BaLa2Se3 (space group P-3m1, no. 164)
functional: HSE06
mean density of states in a window of roughly ±0.2 eV centred on E_F: 0.344 states/eV per atom

Co3Au3Sn2 (space group Pm, no. 6), +2% axial strain in the [010] direction
functional: HSE12s
calculated energy gap: 0.00 eV